Crystal & Space group & experiment & Functional & Calculated bandgap [eV] \\
\hline
ZnO & F-43m & band gap = 3.27 eV (zinc blende) & LDA & 0.7 \\